| compound | space group | method | average Drude plasma frequency [eV] |
|---|---|---|---|
| Sn₃In₅ | Pmma | r²SCAN, from the Fermi surface | 4.50 |
| Sr₂C₂I | C2/c | r²SCAN, from the Fermi surface | 2.30 |
| Cu₂NaS₂ | P3̄m1 | r²SCAN+rVV10, from the Fermi surface | 2.85 |
| Pt₂CsGe₂ | I4/mmm | r²SCAN+rVV10, from the Fermi surface | 3.43 |
| Al₈Ag₃Cu | P4/mmm | r²SCAN+rVV10, from the Fermi surface | 7.44 |
| MoTa₂ | P3̄m1 | r²SCAN, from the Fermi surface | 6.32 |
| Mn3PtH | P-4m2 | r²SCAN, from the Fermi surface | 3.47 |
| lanthanum monochloride | R3̄m | r²SCAN+rVV10, from the Fermi surface | 1.01 |